Simulation summary

transition-state theory on r2SCAN+rVV10 gives the reaction O-H* + RuCpEt(CO)2 → O-RuEt(CO)2* + CpH (RuCpEt(CO)2 = dicarbonyl(cyclopentadienyl)(ethyl)ruthenium) at a full inhibitor layer of acetic acid (bound by AcOH + OH* → C2H3O2* + H2O; 0.7 per nm²) on methylated amorphous SiO2 with 2.8 × 10¹⁴ Si-CH3/cm² and 1.4 × 10¹⁴ OH/cm² (SiOCH model) (1.45 nm² periodic slab, gas held at 10 Pa) (remark: not checked against measurements; one patch of a glass that a learned potential made; the slab may have a lower form; with estimated vibrations) a base-10 logarithm of the per-site net rate in s⁻¹ at 150 °C, assuming no competing reactions of -19.4, a base-10 logarithm of the per-site net rate in s⁻¹ at 250 °C, assuming no competing reactions of -15.0 and a base-10 logarithm of the per-site net rate in s⁻¹ at 350 °C, assuming no competing reactions of -12.1.
LAK on r2SCAN geometries gives an O atom (bonded to 3 In and 1 Zn; 3.37 Å from the defect) at an O vacancy (charge +2; the missing O was bonded to 4 In; nearest metals In at 2.1 Å, In at 2.2 Å, In at 2.4 Å, In at 2.8 Å and In at 3.6 Å) in In-Zn-O in the amorphous phase (In:Zn at. ratio 5:1) (remark: such values missed their lab check; a learned potential made the glass) a ¹⁷O quadrupolar coupling constant C_Q of -2.12 MHz.
HSE06 (partly with r2SCAN force constants) + T-matrix and Boltzmann transport gives the point defect Fe_Ga in rhombohedral ZnInGaO4 (#160) (ordered cell, q = +1, 4 unpaired spins, no phonon-electron scattering, isotropic average) (remark: the same calculation in r2SCAN missed its lab check on dopants that give free carriers; the defect's scattering is probably a little low; leaves out scattering by the defect's spin or reorientation; the change in the bonds probably reaches beyond the atoms calculated; the real, disordered material conducts heat much less well) a lattice thermal conductivity at 300 K for a defect concentration of 1 × 10¹⁷ cm⁻³ of 25.4 W/mK, a phonon thermal conductivity at 300 K and a defect density of 1 × 10¹⁸ cm⁻³ of 25.4 W/mK, a lattice heat conductivity for 1 × 10¹⁹ defects per cubic centimeter at 300 K of 25.3 W/mK, a lattice thermal conductivity at 300 K for a defect concentration of 1 × 10²⁰ cm⁻³ of 24.4 W/mK and a κL at 300 K with 1 × 10²¹ defects/cm³ of 19.8 W/mK.
HSE06 on r2SCAN geometries predicts that an O atom (bonded to 2 Ga and 1 Zn; 3.80 Å from the defect) at an O vacancy (charge +2; the missing O was bonded to 3 Ga; nearest metals Ga at 2.2 Å, Ga at 2.2 Å, Ga at 2.8 Å, Ga at 3.3 Å and Zn at 3.4 Å) in Ga-Zn-O in the amorphous phase (Ga:Zn at. ratio 2:1) (remark: such values missed their lab check; a learned potential made the glass; includes a lasting rearrangement of the glass; the sign means little, as η is near 1) has a ¹⁷O quadrupolar coupling constant C_Q of 4.55 MHz.
PBEsol ΔSCF on r2SCAN+rVV10 geometries gives a Pt atom (in C3H9Pt; bonded to 3 C, and to 2 Si and Ti of the surface) of reacted Pt(MeCp)Me3 (split into C3H9Pt (on Si and Ti) and C6H7 (on Ti)) on clean C54-TiSi2(001) (surface coverage 0.64 nm⁻²) (remark: not checked against measurements; the thin slab distorts; the surface is metastable, as it has a lower form; other products may be lower; less sure for a transition metal in a compound) a core-level Pt 4f7/2 binding-energy shift (relative to Pt bonded to 8 C in gaseous Pt(MeCp)Me3, after adding the adsorbate-free surface's work function) of -2.09 eV.
r2SCAN ΔSCF on r2SCAN+rVV10 geometries predicts that a C atom (in CH3; bonded to 3 H, and to Al and 2 Ru of the surface; one of 2 alike) of reacted InMe3 (split into CH3In (on Al and Ru) and 2 × CH3 (on Al and Ru)) on clean RuAl(110) (surface coverage 1.00 nm⁻²) (remark: not checked against measurements; other products may be lower) has a C 1s core-level shift relative to C bonded to 3 H and In in gas-phase InMe3, with the work function of the adsorbate-free surface added of -0.39 eV, an initial-state part of the C 1s shift (relative to C bonded to 3 H and In in gaseous InMe3, after adding the adsorbate-free surface's work function) of 2.43 eV and a final-state (screening) part of the C 1s shift (relative to C bonded to 3 H and In in gaseous InMe3, after adding the adsorbate-free surface's work function) of -2.82 eV.
rev-vdW-DF2 predicts that V_N–O_B pair in isolated 1L h-BN has a ground-state charge for electron chemical potential at midgap of 0.00 e.
LC-ωPBE-D3(BJ)/SMD//B3LYP-D4 with no outer waters gives the aqueous conversion of [Hg(H2O)6]²⁺ (octahedral, singlet) to [Hg(H2O)5]²⁺ (trigonal bipyramidal, singlet) (equation balanced using liquid H2O) (remark: not checked against measurements) a ΔG° at 25 °C of 2.3 kJ mol⁻¹.
DFT (r2SCAN) predicts that substitutional N on the O site in amorphous Ga-Zn-O (Ga:Zn = 1:1) (O site, first coordination shell in the undefected structure: 2 Ga (1.83, 1.84 Å) + 1 Zn (1.98 Å)) (remark: a learned potential made the glass; not checked against measurements, and a related check on crystals missed; one site in one model) has a reaction energy for filling the oxygen vacancy with ½N2 (charge state 0 → -1, Fermi level at the CBM, negative if favorable) of -0.88 eV and a reaction energy for filling the oxygen vacancy with ½N2 (charge state +2 → -1, Fermi level at the CBM, negative if favorable) of -2.23 eV.
B2GP-PLYP-D3(BJ)//ωB97X-D3(BJ) predicts that dissociative ionization of gaseous Fe(PF3) to Fe + PF3⁺ + 2 e⁻ by electron impact (remark: not checked against measurements; a ground state's spin is unsure) has a thermochemical onset at 0 K of 11.34 eV.
detailed balance with unit sticking on r2SCAN+rVV10//rev-vdW-DF2 gives Al(C2H5)2Br adspecies on the Al termination of Al3Ta(110) (remark: the same calculation in rev-vdW-DF2 missed its lab check on binding energies; some starts fell apart, so it may be short-lived) a desorption rate constant at 200 °C, log10(k/s⁻¹) of -1.4, a desorption rate constant at 300 °C, log10(k/s⁻¹) of 2.0 and a desorption rate constant at 400 °C, log10(k/s⁻¹) of 4.3.
hybrid DFT (HSE06) gives a substitutional nitrogen impurity (N_O) in amorphous In-Ga-Zn-O of composition In:Ga:Zn = 1:1:4 (on a fourfold-coordinated O site with Zn neighbors at 1.94, 1.99, 2.01 and 2.02 Å in the defect-free host) (remark: a learned potential made the glass; not checked against measurements, and a related check on crystals missed; the RPA puts such levels lower in energy; one site in one model; may include the glass's own relaxation; includes a lasting rearrangement of the glass) a trap depth Ec − Et (+/−) of 0.74 eV.